First-principles data

## cobalt manganese sulfide (Co2Mn10S7) [#115]
DFT-r2SCAN results
volume per atom: 18.6 Å^3/atom

## LiYVWO6 [R3]
r2SCAN+U results
ΔEf: -2.69 eV/atom